With HSE, we obtain for Se substituting for Te in SrAg2Te2 [I4/mmm] (1 in 18) a computed largest gap near EF of 1.236 eV and a computed energy gap between occupied and unoccupied states of 1.236 eV.
With LDA, we obtain for W-site Cr (CrW) in Hf1 Si1 W1 [Pnma, no. 62] (1 in 8) a D(E) averaged from about 0.4 eV below to about 0.4 eV above EF of 0.453 states/eV per atom.
Calculations on the (100) surface of Sr2CuGaO3S [P4/nmm] (3.8 Å film) with LDA+U (remark: doubtful: it includes the strain energy of another functional's geometry) yield a specific surface energy of 1.16 J/m^2.
Calculations on Ir-site Ni (NiIr) in Hf2 Ir1 Mn1 [P4/mmm, no. 123] (1 in 8) with N12 yield a D(E) averaged from about 0.4 eV below to about 0.4 eV above EF of 0.498 states/eV per atom.
With r²SCAN-L, we obtain for a neutral Sc-site vacancy (VSc) in O4 Sc1 Ta1 [P2/m, no. 10] (24-atom cell) a net spin magnetisation per cell of 3 Bohr magnetons and a largest single-site spin moment (m_max) of 0.343 Bohr magnetons.
With GGA-PBEsol, we obtain for Lu-site La (LaLu) in Lu1 Mo1 O4 [C2/c, no. 15] (1 in 4) a ΔE_sub of 0.29 eV.
Calculations on Lu substituting for Rh in Ti2Rh [I4/mmm] (1 in 9) with HSE yield a ΔE_sub of 4.84 eV.
Calculations on a neutral Cr vacancy (site 3 of 3) in KCr5Se8 [C2/m] (28-atom cell) with HSE (remark: doubtful: a reported test of magnetic order or of stability may not show what is said of it) yield a largest single-site spin moment (m_max) of 3.157 Bohr magnetons.
With MACE-MPA-0 (machine-learned potential), we obtain for the (100) surface of Ti6MoCu [I4/mmm] (4.3 Å film) a specific surface energy of 1.63 J/m^2.
With r²SCAN, we obtain for the (100) surface plane of Ni1 Si1 V1 [Pnma, no. 62] (8.9 Å film) (remark: doubtful) a work function Φ of 4.80 eV.
Calculations on the (101) surface of NbSn2 [I4/mcm] (8.6 Å film) with HSE yield a work function Φ of 4.34 eV.
With PBEsol+D3(BJ), we obtain for the (100) surface of LiSrBi [P4/nmm] (4.8 Å film) an EA of 2.54 eV.
With HSE, we obtain for the (001) surface plane of La1 Mg1 Sn1 [I4/mmm, no. 139] (8.2 Å film) (remark: doubtful: it includes the strain energy of another functional's geometry) a specific surface energy of 0.59 J/m^2.
Calculations on the (010) surface plane of Fe1 Ga1 Pt3 [C2/c, no. 15] (21.7 Å film) with HSEsol yield a work function Φ of 5.27 eV.
Calculations on Pt3TeS2Se3 [Cm] with r²SCAN+D3(BJ) yield an average spacing between neighboring layers of 5.269 Å.
With HSE, we obtain for the (100) surface of CsTl2NbTe4 [I-42m] (16.4 Å film) a specific surface energy of 0.12 J/m^2.
Calculations on N1 Ta1 V1 [P3m1, no. 156] with HSE yield a D(E) averaged from about 0.4 eV below to about 0.4 eV above EF of 0.377 states/eV per atom.
With optPBE-vdW, we obtain for the (110) surface plane of Ni3 Rh1 Si2 [Pmc2_1, no. 26] (9.6 Å film) a computed band gap of 0.00 eV.
With r²SCAN, we obtain for Ag2 Mg1 Pt5 [C2/m, no. 12] an a of 5.599 Å, a b-axis lattice constant of 5.599 Å and a unit-cell parameter c of 8.477 Å.
Calculations on Ge1 Nb1 Ta4 [Amm2, no. 38] with OFR2 (remark: doubtful: it includes the strain energy of another functional's geometry) yield a formation energy from the elements of -0.11 eV atom⁻¹.
With r²SCAN, we obtain for Bi2 Cs3 Cu1 Rb2 [R-3m, no. 166] an average electron effective mass of 0.18 m_0.
With PET-OMat-S (machine-learned potential), we obtain for MoWPd2Pt2 [Pmm2] a formation energy from the elements of -0.26 eV atom⁻¹.
Calculations on vanadium-site Mn (Mn_{V}) in L12 VCo3 (1 in 8) with r²SCAN (remark: doubtful) yield a D(E) averaged from about 0.4 eV below to about 0.4 eV above EF of 0.800 states/eV per atom, a spin polarisation in the vicinity of the Fermi level of -79.22 %, a net spin magnetisation per cell of 22.04 Bohr magnetons and a largest single-site spin moment (m_max) of 3.575 Bohr magnetons.
Calculations on Ti-site W (WTi) in D019 Ti3In (1 in 18) with optB88-vdW (remark: doubtful: it includes the strain energy of another functional's geometry) yield a ΔE_sub of 0.56 eV.